At the PBEsol level, F on P's site in zinc-blende BP [F-43m] (charge -1, 1 unpaired electron, F relaxed off the site) (remark: from a small supercell, whose images affect the defect strongly) shows a smallest eigenvalue of the on-site force-constant matrix of F of 2.9 eV/Å², an on-site force constant of F along the intermediate principal axis of 3.2 eV/Å² and an on-site force constant of F along the stiffest direction of 20.7 eV/Å².
At the r2SCAN level, F in an interstitial position in zinc-blende Ge₀.₅Si₀.₅ (ordered model, charge +1) (remark: rough, as an atom is too loosely held to be harmonic; its structure depends on the supercell's size) shows a smallest eigenvalue of the on-site force-constant matrix of F of 0.6 eV/Å², an on-site force constant of F along the intermediate principal axis of 1.1 eV/Å² and an on-site force constant of F along the stiffest direction of 22.9 eV/Å².